Simulation summary

1. Mn4Co3Fe in P4/mmm: LDA elastic stiffness coefficient c13 215.9 GPa, elastic stiffness coefficient c33 327.5 GPa, elastic stiffness coefficient c44 160.8 GPa, highest spin moment of any atom 2.548 Bohr magnetons, magnetocrystalline anisotropy per atom (positive favours an easy axis over an easy plane) -0.008 meV/atom, K_MCA (> 0 for an easy axis) -0.129 MJ/m³
2. GeSi7C2 in Imm2: PET-OMat-S (machine-learned potential) lowest zone-center optical phonon frequency (negative if imaginary) 76.12 1/cm
3. TiPt2Al in P4/mmm, (001) plane strained biaxially by -2%: SCAN volume per atom 14 Å³/atom
4. Sc3PSe2 in C2/c, constrained to the Sc3PS2 lattice: r2SCAN average nearest-neighbor distance ⟨d_NN⟩ 2.573 Å, average distance from the Se site to its 6 nearest neighbors 2.671 Å
5. Mg3Nb6O11 in P-3m1, (10-10) plane strained biaxially by +1.5%: GW (G0W0@r2SCAN) calculated direct band gap 1.596 eV
6. MgLa3O in Pm-3m: rSCAN density of electronic states g(E) within roughly 0.2 eV on either side of the Fermi level 0.729 states/eV per atom
7. C28H22O2S4 in P21/c, at p = 1 GPa: r2SCAN+D3(BJ) (remark: without LO-TO splitting) ω_max(Γ) 3251 1/cm
8. Na2BrI, two-dimensional structure, constrained to the Ag2BrI lattice: r2SCAN average nearest-neighbor distance ⟨d_NN⟩ 2.741 Å, out-of-plane distance between the outermost atoms 4.071 Å, average distance from the Na site to its 7 nearest neighbors 3.049 Å
9. Sr2AgTl in P21/m, constrained to the Sr2AgAl lattice: PET-OMat-S (machine-learned potential) (remark: doubtful: it relaxed to a cell whose proportions differ from the given one's by over 8%) bulk modulus 31 GPa
10. La4PdPtN4 in Cmmm: r2SCAN E_form -1.5 eV per atom
11. MgCd4S3Te2 in R3m: r2SCAN directionally averaged hole effective mass (harmonic mean) 0.356 mₑ
12. PtFeP2 in P21/m: SCAN+rVV10 (remark: doubtful: it includes the strain energy of another functional's geometry) E_form -0.4 eV per atom